{"formula": "CuMnSrAs2", "sg": "I-4m2", "xc": "r2SCAN", "arsenic 4p occupation number per atom": 4.4, "EF-referenced center of mass of the occupied As 4p partial DOS [eV]": -3.17}
{"formula": "Hf2AsSe2", "sg": "R-3m", "xc": "r²SCAN+rVV10", "hafnium 5d occupation number per atom": 2.9, "arsenic 4s occupation number per atom": 1.5, "EF-referenced center of mass of the occupied As 4s partial DOS [eV]": -12.37, "arsenic 4p occupation number per atom": 3.9, "EF-referenced center of mass of the occupied As 4p partial DOS [eV]": -4.44, "selenium 4p occupation number per atom": 4.4}
{"formula": "La3Al2Ge4", "sg": "C2/m", "xc": "r2SCAN", "lanthanum 5d occupation number per atom": 2.2, "EF-referenced center of mass of the occupied La 5d partial DOS [eV]": -2.43, "lanthanum 4f occupation number per atom": 0.2, "EF-referenced center of mass of the occupied La 4f partial DOS [eV]": -1.82, "aluminum 3p occupation number per atom": 1.9, "EF-referenced center of mass of the occupied Al 3p partial DOS [eV]": -4.20}
{"formula": "YPt5Al", "sg": "P4/mmm", "xc": "r2SCAN", "yttrium 4d occupation number per atom": 2.2, "EF-referenced center of mass of the occupied Y 4d partial DOS [eV]": -3.08, "platinum 5d occupation number per atom": 9.0, "EF-referenced center of mass of the occupied Pt 5d partial DOS [eV]": -2.86, "aluminum 3p occupation number per atom": 2.2, "EF-referenced center of mass of the occupied Al 3p partial DOS [eV]": -3.77}
{"formula": "K2CeYSe4", "sg": "P2/m", "xc": "r²SCAN+rVV10", "potassium 3p occupation number per atom": 6.0, "VBM-referenced center of mass of the occupied K 3p partial DOS [eV]": -14.47, "cerium 5d occupation number per atom": 1.7, "cerium 4f occupation number per atom": 1.2, "VBM-referenced center of mass of the occupied Ce 4f partial DOS [eV]": -0.27, "yttrium 4d occupation number per atom": 1.7}
{"formula": "Mo2K2O7", "sg": "P-1", "xc": "r2SCAN", "potassium 3p occupation number per atom": 6.0, "VBM-referenced center of mass of the occupied K 3p partial DOS [eV]": -10.72, "molybdenum 4d occupation number per atom": 3.4, "VBM-referenced center of mass of the occupied Mo 4d partial DOS [eV]": -3.52, "oxygen 2p occupation number per atom": 4.8, "VBM-referenced center of mass of the occupied O 2p partial DOS [eV]": -1.78}
{"formula": "Mn3B2", "sg": "P4/mbm", "xc": "r2SCAN", "manganese 3d occupation number per atom": 5.8, "EF-referenced center of mass of the occupied Mn 3d partial DOS [eV]": -2.39, "boron 2p occupation number per atom": 2.7, "EF-referenced center of mass of the occupied B 2p partial DOS [eV]": -4.67}
{"formula": "Ni2Y6Sb", "sg": "Immm", "xc": "r2SCAN", "antimony 5p occupation number per atom": 3.8, "EF-referenced center of mass of the occupied Sb 5p partial DOS [eV]": -3.32}